Relaxed structures from a DFT study of interstitial Li at the P core of the 30° Shockley partial in GaP (F-43m)

They can include metastable forms and reference structures, such as a clean host or a free molecule. Learned potentials proposed many of the starting structures, and made any amorphous part.

The defect in the dipole's cell (Ga288LiP288, net moment 1 μB), relaxed in r2SCAN:
577
Lattice="20.6184 -18.908 0.9328 19.5518 18.908 -0.8187 0 0 15.4207" pbc="T T T"
P 12.018 9.042 -0.345
Ga 27.626 9.857 -0.275
P 16.532 5.895 -0.175
Ga 25.44 6.689 -0.195
P 18.743 9.036 -0.158
P 25.416 9.046 -0.2
Ga 14.262 9.82 -0.227
Ga 20.971 9.823 -0.151
P 14.287 12.188 -0.204
P 21.074 2.746 -0.064
Ga 16.59 3.534 -0.109
Ga 23.286 3.538 -0.089
P 23.226 5.896 -0.143
Ga 18.763 6.676 -0.143
P 20.98 12.184 -0.119
Ga 16.53 12.968 -0.13
Ga 23.205 12.974 -0.145
P 23.246 15.335 -0.075
Ga 21.187 0.388 0.048
P 16.591 15.33 -0.049
Ga 18.835 16.131 -0.021
P 12.303 -0.401 0.135
Ga 14.52 0.397 0.062
Ga 25.834 -2.75 0.236
Ga 12.44 -2.766 0.269
P 28.17 -6.676 0.389
Ga 10.27 -5.92 0.45
P 10.23 -3.555 0.446
P 30.424 -3.456 0.392
Li 9.521 -0.885 0.397
Ga 30.408 -5.85 0.482
P 8.06 -6.707 0.573
Ga 5.917 -2.774 0.691
Ga 32.693 -2.735 0.81
P 6.067 -0.406 0.827
Ga 3.87 0.402 0.906
P 39.624 -0.408 1.061
Ga 37.432 0.401 1.111
P 4.075 2.764 1.15
P 32.905 -0.375 1.191
Ga 6.34 3.538 1.22
P 6.389 5.904 1.315
Ga 33.194 3.625 1.426
P 33.209 5.966 1.467
Ga 8.644 6.654 1.496
P 10.972 2.71 1.636
P 30.973 2.916 1.62
Ga 28.758 6.744 1.609
P 28.745 9.087 1.629
Ga 10.895 9.849 1.558
Ga 13.206 3.525 1.74
P 13.162 5.89 1.661
P 26.56 5.913 1.725
Ga 15.399 6.675 1.738
P 15.387 9.04 1.715
Ga 24.301 9.821 1.739
P 17.725 2.748 1.839
P 24.406 2.751 1.843
Ga 26.605 3.555 1.776
P 19.886 5.891 1.792
Ga 22.107 6.676 1.784
P 22.081 9.034 1.774
Ga 17.623 9.821 1.767
P 17.64 12.184 1.799
P 24.296 12.175 1.772
Ga 19.873 12.973 1.818
P 28.922 -0.394 1.944
Ga 24.539 0.394 1.946
Ga 19.946 3.532 1.85
P 19.927 15.335 1.895
Ga 22.16 16.139 1.878
P 15.642 -0.398 2.005
P 22.332 -0.402 1.976
Ga 17.853 0.391 1.973
Ga 30.977 0.64 2.03
P 18.013 -16.14 2.112
Ga 20.241 -15.342 2.084
P 20.239 -3.542 2.106
Ga 15.764 -2.755 2.12
Ga 22.461 -2.76 2.111
Ga 11.233 0.406 2.12
P 20.3 -12.981 2.161
Ga 15.876 -12.171 2.214
Ga 22.534 -12.196 2.174
P 15.874 -9.819 2.238
P 22.554 -9.833 2.201
Ga 24.791 -9.056 2.246
Ga 18.095 -9.039 2.199
P 18.072 -6.682 2.182
P 24.784 -6.69 2.221
Ga 13.607 -5.904 2.248
Ga 20.295 -5.9 2.17
P 13.555 -3.548 2.197
P 26.982 -3.536 2.205
Ga 11.414 -9.043 2.347
Ga 27.02 -5.904 2.291
Ga 29.219 -2.737 2.258
P 29.281 -9.869 2.391
P 11.392 -6.689 2.363
P 31.534 -6.674 2.444
Ga 6.958 -5.947 2.53
Ga 9.166 -2.828 2.496
Ga 33.786 -5.923 2.647
P 6.964 -3.604 2.599
P 33.837 -3.556 2.725
Ga 36.104 -2.783 2.818
P 2.759 -0.4 2.834
Ga 7.181 0.402 2.788
P 9.258 -0.547 2.883
Ga 0.555 0.401 2.894
P 36.322 -0.419 3.019
Ga 34.149 0.394 3.094
P 7.463 2.741 3.161
P 34.259 2.767 3.313
Ga 32.1 6.738 3.41
Ga 9.752 3.444 3.486
Ga 29.861 3.707 3.546
P 9.769 5.838 3.462
P 29.862 6.025 3.536
P 12.015 9.039 3.513
Ga 12.008 6.657 3.563
Ga 14.257 9.822 3.631
Ga 27.632 9.837 3.58
P 14.364 2.733 3.703
P 27.714 2.772 3.704
Ga 16.59 3.532 3.749
P 16.532 5.891 3.681
P 23.229 5.894 3.71
Ga 18.762 6.674 3.713
Ga 25.442 6.689 3.659
P 18.741 9.034 3.697
P 25.417 9.042 3.655
Ga 20.969 9.821 3.705
P 14.279 12.193 3.655
P 20.977 12.182 3.737
Ga 16.523 12.969 3.728
Ga 23.201 12.973 3.714
P 21.076 2.745 3.787
Ga 23.286 3.536 3.765
P 16.576 15.333 3.813
P 23.24 15.334 3.788
Ga 18.82 16.133 3.834
P 19.003 -0.4 3.9
P 25.615 -0.406 3.911
Ga 14.553 0.38 3.949
Ga 21.208 0.388 3.889
Ga 27.792 0.404 3.853
P 21.337 -16.139 4.004
Ga 23.581 -15.347 4.017
P 16.9 -3.545 4.044
Ga 19.113 -2.757 4.02
Ga 16.922 -15.339 4.057
P 16.968 -12.978 4.126
P 23.644 -12.984 4.102
Ga 19.193 -12.191 4.095
P 19.205 -9.83 4.123
Ga 21.434 -9.048 4.125
P 21.417 -6.687 4.106
Ga 16.953 -5.902 4.108
Ga 23.648 -5.91 4.134
P 23.595 -3.549 4.061
Ga 12.456 -2.776 4.141
Ga 25.822 -2.76 4.098
P 12.358 -0.417 4.052
Ga 25.889 -12.207 4.169
P 12.543 -9.829 4.247
P 25.916 -9.837 4.189
Ga 14.76 -9.042 4.174
P 14.737 -6.691 4.16
P 28.169 -6.676 4.246
Ga 28.16 -9.058 4.293
Ga 10.297 -5.961 4.34
Ga 30.411 -5.86 4.339
P 30.434 -3.467 4.252
P 8.073 -6.726 4.433
P 10.279 -3.622 4.38
Ga 5.91 -2.771 4.559
Ga 32.715 -2.76 4.65
P 6.055 -0.403 4.708
Ga 3.863 0.403 4.79
P 39.583 -0.404 4.915
Ga 30.962 0.638 4.926
P 33.012 -0.411 5.006
Ga 37.383 0.402 4.983
P 4.069 2.767 5.013
Ga 6.332 3.541 5.081
P 6.386 5.906 5.176
Ga 33.199 3.621 5.261
P 33.209 5.961 5.317
P 30.983 2.9 5.424
Ga 8.641 6.657 5.352
Ga 10.894 9.851 5.415
P 10.939 2.658 5.491
P 13.15 5.865 5.515
Ga 28.752 6.74 5.492
P 28.747 9.078 5.495
Ga 13.188 3.49 5.591
Ga 26.594 3.556 5.627
P 19.89 5.891 5.646
P 26.554 5.911 5.583
Ga 15.39 6.662 5.592
Ga 22.11 6.675 5.638
P 15.381 9.029 5.568
P 22.08 9.031 5.628
Ga 17.618 9.813 5.621
Ga 24.3 9.814 5.594
P 24.293 12.167 5.627
P 17.739 2.748 5.692
P 24.397 2.749 5.7
Ga 19.955 3.534 5.705
P 17.635 12.176 5.651
Ga 19.867 12.968 5.671
P 19.913 15.329 5.746
Ga 22.139 16.136 5.731
P 15.725 -0.41 5.848
P 22.309 -0.406 5.841
P 29.021 -0.363 5.761
Ga 17.91 0.393 5.823
Ga 24.506 0.391 5.823
Ga 20.231 -15.341 5.942
P 18 -16.139 5.973
P 20.294 -12.98 6.017
Ga 22.529 -12.194 6.03
P 18.071 -6.685 6.038
Ga 20.293 -5.903 6.026
P 13.599 -3.576 6.042
P 20.236 -3.545 5.961
Ga 15.797 -2.767 5.973
Ga 22.456 -2.763 5.969
Ga 11.17 0.334 5.987
Ga 15.875 -12.174 6.067
P 15.873 -9.822 6.093
P 22.552 -9.83 6.057
Ga 24.79 -9.052 6.106
Ga 18.094 -9.041 6.054
P 24.785 -6.685 6.078
Ga 13.631 -5.93 6.101
Ga 27.023 -5.896 6.148
P 26.991 -3.525 6.06
Ga 29.231 -2.713 6.107
P 29.279 -9.868 6.248
Ga 11.433 -9.104 6.2
P 11.436 -6.773 6.208
P 31.53 -6.674 6.304
Ga 6.957 -5.964 6.379
Ga 9.174 -2.901 6.363
Ga 33.779 -5.912 6.509
P 6.954 -3.62 6.458
P 33.819 -3.541 6.599
Ga 36.082 -2.767 6.679
P 2.711 -0.402 6.679
Ga 0.525 0.406 6.735
Ga 7.069 0.392 6.703
P 36.235 -0.398 6.891
P 9.157 -0.609 7.046
Ga 34.031 0.439 7.021
P 7.457 2.727 7.019
P 34.228 2.796 7.183
Ga 9.758 3.444 7.341
P 9.766 5.835 7.314
Ga 32.099 6.711 7.276
Ga 29.875 3.603 7.404
P 29.875 5.953 7.386
Ga 12.008 6.654 7.414
P 12.014 9.037 7.366
Ga 27.625 9.835 7.435
P 14.378 2.735 7.55
P 16.536 5.894 7.534
Ga 25.439 6.681 7.519
P 25.414 9.034 7.511
Ga 14.257 9.819 7.483
P 14.28 12.188 7.505
P 21.078 2.744 7.646
P 27.7 2.775 7.552
Ga 16.6 3.535 7.598
Ga 23.287 3.536 7.625
P 23.226 5.892 7.568
Ga 18.765 6.675 7.567
P 18.74 9.034 7.552
Ga 20.967 9.818 7.56
P 20.97 12.177 7.592
Ga 16.522 12.967 7.578
Ga 23.192 12.965 7.567
P 23.213 15.322 7.639
P 25.654 -0.397 7.744
Ga 27.853 0.428 7.666
P 16.577 15.33 7.657
Ga 18.816 16.132 7.686
P 12.473 -0.449 7.816
P 19.005 -0.401 7.775
Ga 14.63 0.388 7.755
Ga 21.205 0.387 7.76
P 21.33 -16.136 7.859
Ga 16.904 -15.337 7.918
Ga 23.573 -15.34 7.874
P 16.909 -3.551 7.909
P 23.595 -3.545 7.917
Ga 19.118 -2.759 7.882
P 16.96 -12.976 7.985
P 23.64 -12.979 7.958
Ga 19.187 -12.19 7.953
Ga 25.888 -12.211 8.03
P 19.202 -9.829 7.98
P 25.915 -9.84 8.047
Ga 14.759 -9.055 8.034
Ga 21.431 -9.047 7.982
P 14.743 -6.701 8.024
P 21.416 -6.686 7.963
Ga 16.957 -5.908 7.969
Ga 23.647 -5.907 7.99
Ga 12.499 -2.812 7.975
Ga 25.822 -2.753 7.95
P 12.546 -9.856 8.117
Ga 28.159 -9.056 8.15
P 28.167 -6.675 8.103
P 30.425 -3.457 8.11
Ga 10.325 -6.066 8.155
Ga 30.406 -5.848 8.195
P 10.354 -3.756 8.158
P 8.074 -6.735 8.282
Ga 5.872 -2.784 8.405
Ga 32.693 -2.705 8.528
P 5.907 -0.412 8.566
Ga 3.755 0.419 8.646
P 39.586 -0.406 8.759
Ga 37.396 0.403 8.812
P 32.858 -0.354 8.917
P 4.056 2.77 8.869
Ga 6.337 3.522 8.945
P 6.386 5.892 9.036
Ga 33.165 3.613 9.152
P 33.204 5.957 9.192
Ga 8.641 6.652 9.208
P 9.216 -0.615 9.334
P 10.99 2.686 9.328
P 30.954 2.89 9.324
Ga 28.757 6.733 9.324
P 28.748 9.073 9.34
Ga 10.893 9.851 9.268
Ga 13.217 3.52 9.438
P 13.164 5.886 9.366
P 26.559 5.905 9.438
Ga 15.4 6.674 9.446
P 15.385 9.038 9.423
Ga 24.303 9.819 9.447
P 17.735 2.748 9.548
Ga 26.608 3.547 9.5
P 19.889 5.892 9.502
Ga 22.11 6.676 9.496
P 22.082 9.033 9.483
Ga 17.621 9.82 9.477
P 17.633 12.182 9.507
P 24.299 12.174 9.476
Ga 19.864 12.969 9.527
P 28.888 -0.393 9.616
P 24.405 2.748 9.558
Ga 19.953 3.534 9.561
P 19.904 15.33 9.603
Ga 22.13 16.133 9.586
P 15.698 -0.405 9.715
P 22.326 -0.404 9.699
Ga 11.317 0.356 9.677
Ga 17.892 0.393 9.691
Ga 24.531 0.39 9.667
P 17.998 -16.139 9.823
Ga 20.225 -15.339 9.796
P 20.238 -3.544 9.824
Ga 15.797 -2.763 9.831
Ga 22.459 -2.761 9.827
P 20.292 -12.979 9.872
Ga 15.868 -12.176 9.93
Ga 22.526 -12.193 9.887
P 22.549 -9.831 9.913
Ga 18.092 -9.041 9.914
P 18.071 -6.684 9.901
P 24.778 -6.691 9.934
Ga 20.294 -5.902 9.885
P 13.6 -3.575 9.906
P 26.972 -3.54 9.916
Ga 30.941 0.631 9.947
P 15.871 -9.823 9.957
Ga 24.786 -9.055 9.961
Ga 13.629 -5.93 9.959
Ga 27.014 -5.904 10.004
Ga 9.206 -2.903 10.012
Ga 29.201 -2.718 9.96
P 29.279 -9.871 10.101
Ga 11.434 -9.102 10.065
P 11.434 -6.77 10.076
P 31.532 -6.673 10.155
Ga 6.964 -5.949 10.226
P 6.977 -3.6 10.283
Ga 33.783 -5.916 10.357
P 33.835 -3.551 10.436
Ga 7.212 0.352 10.409
Ga 36.101 -2.779 10.53
P 2.671 -0.406 10.549
Ga 0.492 0.407 10.606
P 36.326 -0.419 10.733
Ga 34.142 0.367 10.818
P 7.509 2.689 10.859
P 34.248 2.755 11.03
Ga 32.098 6.74 11.139
Ga 9.79 3.437 11.187
P 9.777 5.831 11.163
P 12.017 9.041 11.221
Ga 29.883 3.707 11.263
P 29.861 6.027 11.253
Ga 12.014 6.659 11.267
Ga 14.259 9.824 11.339
Ga 27.633 9.837 11.286
P 14.368 2.743 11.405
P 27.729 2.762 11.417
P 16.535 5.894 11.389
P 23.23 5.893 11.423
Ga 18.764 6.676 11.422
Ga 25.445 6.688 11.371
P 18.742 9.036 11.406
P 25.418 9.041 11.365
Ga 20.97 9.822 11.414
P 14.279 12.194 11.363
P 20.976 12.182 11.443
Ga 16.523 12.97 11.439
Ga 23.2 12.973 11.416
P 21.077 2.745 11.502
Ga 16.595 3.534 11.454
Ga 23.288 3.535 11.479
P 16.576 15.332 11.525
P 23.238 15.332 11.481
P 18.999 -0.398 11.636
P 25.612 -0.405 11.628
Ga 14.544 0.389 11.603
Ga 21.208 0.389 11.617
Ga 27.801 0.381 11.559
Ga 18.817 16.132 11.55
P 21.322 -16.136 11.714
Ga 23.569 -15.34 11.732
Ga 19.113 -2.755 11.741
P 12.352 -0.424 11.661
Ga 16.904 -15.342 11.771
P 16.964 -12.98 11.841
P 23.639 -12.979 11.814
Ga 19.188 -12.192 11.81
P 19.202 -9.831 11.838
Ga 21.431 -9.048 11.839
P 21.415 -6.688 11.821
Ga 16.953 -5.899 11.828
Ga 23.645 -5.909 11.847
P 16.9 -3.542 11.772
P 23.591 -3.55 11.776
Ga 12.468 -2.781 11.814
Ga 25.817 -2.758 11.811
Ga 25.888 -12.211 11.884
P 25.917 -9.84 11.9
Ga 14.76 -9.04 11.895
P 14.737 -6.687 11.889
P 12.544 -9.827 11.989
Ga 28.161 -9.056 12.004
P 28.172 -6.673 11.955
Ga 10.3 -5.971 11.985
Ga 30.411 -5.843 12.045
P 10.291 -3.63 11.951
P 30.438 -3.45 11.955
P 8.074 -6.725 12.131
Ga 5.905 -2.767 12.244
Ga 32.728 -2.741 12.369
P 6.031 -0.399 12.35
Ga 3.842 0.4 12.447
Ga 31.006 0.628 12.439
P 39.579 -0.407 12.645
Ga 37.385 0.4 12.702
P 4.075 2.76 12.71
P 33.053 -0.414 12.762
Ga 6.354 3.505 12.779
P 6.395 5.882 12.877
Ga 33.189 3.62 12.976
P 33.213 5.963 13.039
P 30.994 2.873 13.136
Ga 8.646 6.648 13.056
Ga 10.894 9.852 13.123
P 10.979 2.698 13.191
P 13.163 5.888 13.223
Ga 28.756 6.751 13.203
P 28.744 9.093 13.209
Ga 13.207 3.522 13.297
Ga 26.607 3.554 13.329
P 26.559 5.914 13.294
Ga 15.4 6.674 13.301
Ga 22.108 6.675 13.348
P 15.388 9.038 13.277
P 22.081 9.033 13.338
Ga 17.624 9.82 13.331
Ga 24.3 9.818 13.301
P 24.293 12.171 13.33
P 9.094 -0.571 13.383
P 17.727 2.749 13.404
P 24.405 2.751 13.414
Ga 19.948 3.532 13.417
P 19.887 5.891 13.357
P 17.642 12.181 13.362
Ga 19.875 12.972 13.381
Ga 22.16 16.137 13.436
P 29.073 -0.342 13.459
Ga 17.856 0.393 13.54
Ga 24.518 0.393 13.542
P 19.928 15.333 13.456
P 15.643 -0.396 13.565
P 22.317 -0.403 13.565
Ga 11.192 0.361 13.554
P 17.998 -16.14 13.682
Ga 20.227 -15.341 13.655
P 20.295 -12.98 13.729
Ga 22.529 -12.193 13.743
Ga 20.293 -5.901 13.741
P 20.236 -3.542 13.681
Ga 15.768 -2.753 13.687
Ga 22.457 -2.76 13.684
Ga 15.875 -12.17 13.782
P 15.874 -9.818 13.811
P 22.554 -9.83 13.768
Ga 18.094 -9.038 13.769
Ga 24.792 -9.05 13.814
P 18.07 -6.681 13.756
P 24.788 -6.684 13.787
Ga 13.61 -5.902 13.815
P 13.56 -3.545 13.76
P 26.998 -3.522 13.767
Ga 29.231 -2.684 13.802
Ga 11.416 -9.044 13.922
P 11.396 -6.692 13.929
Ga 27.026 -5.892 13.856
Ga 9.155 -2.846 13.859
P 29.282 -9.873 13.955
P 31.531 -6.671 14.01
Ga 6.954 -5.953 14.076
P 6.96 -3.612 14.137
Ga 33.782 -5.919 14.22
P 33.829 -3.551 14.31
Ga 7.188 0.387 14.315
Ga 36.091 -2.77 14.395
P 2.756 -0.402 14.384
Ga 0.559 0.403 14.45
P 36.272 -0.404 14.624
Ga 34.079 0.433 14.711
P 7.485 2.722 14.729
P 34.243 2.792 14.888
Ga 9.772 3.449 15.042
P 9.774 5.84 15.023
Ga 32.095 6.739 14.981
Ga 29.891 3.605 15.082
P 29.88 5.959 15.099
Ga 12.014 6.661 15.124
P 14.36 2.748 15.265
P 27.716 2.78 15.264
Ga 27.898 0.434 15.351
P 18.978 -0.398 15.482
P 25.689 -0.393 15.462
P 21.341 -16.138 15.564
Ga 16.914 -15.336 15.629
Ga 23.585 -15.347 15.577
P 16.887 -3.54 15.62
P 23.604 -3.542 15.627
Ga 19.103 -2.755 15.592
P 16.967 -12.976 15.695
P 23.647 -12.984 15.665
Ga 19.192 -12.19 15.664
Ga 25.894 -12.214 15.728
P 19.207 -9.829 15.691
Ga 14.753 -9.037 15.745
Ga 21.436 -9.045 15.692
P 14.726 -6.682 15.736
P 21.422 -6.684 15.673
Ga 16.945 -5.898 15.679
Ga 23.653 -5.904 15.699
P 12.533 -9.819 15.829
P 25.919 -9.842 15.75
Ga 28.162 -9.059 15.857
